DFT results

Q: What does rev-vdW-DF2 give for an ordered monolayer of the carboxylic acid C7H6O2 (R-COOH → RCOO* + ½ H2, R = phenyl) on clean Rh(111) (packing density 3.22 molecules/nm², 1 per supercell) (remark: this kind of calculation missed its lab check; such tilts were far too large)?
A: The polar angle of the tail axis measured from the substrate normal is 2 degrees.

Task: estimate the DD-PBE0 on HSE06 geometries result for tungsten substituting for hafnium (W_Hf) in ordered Hf₀.₅Zr₀.₅O₂ in Pc (polar orthorhombic phase, Hf and Zr in alternate (001) planes, charge -1, spin 3/2, about C1 symmetry, nucleus: W with 6 O at 2.06 to 2.21 Å, part of the defect and with the most spin) (remark: transition-metal guests' couplings missed their lab check; much of the isotropic part may be the PAW potential's error; the PAW potential made test molecules' isotropic parts too large; the orbital term is left out, and may be large; the isotropic part lacks core polarization).
Answer: isotropic component of the ¹⁸³W hyperfine interaction -158 MHz